Crystal & Space group & System & Functional & Remark & Result \\
\hline
CsRbPt3S4 & Fmm2 & - & PBEsol & - & static dielectric constant κ 10 \\
Mg2ZnO3 & P-3m1 & (10-10) slab, 7.8 Å film & PBEsol & - & ionisation energy 4.1 eV \\
ordered Mg0.5Zn0.5O & P3m1 & - & PBE & - & unit-cell edge length a 3.298 Å; lattice parameter c 5.203 Å; mass per unit volume 4.122 g/cm3; mean nearest-neighbor separation 1.995 Å; smallest interatomic separation 1.985 Å \\
ordered Ga0.5Al0.5P & P3m1 & Hg_Al (site 2 of 3), 1 in 9 & r²SCAN+rVV10 & doubtful: it includes the strain energy of another functional's geometry & energy of substitution 2.7 eV \\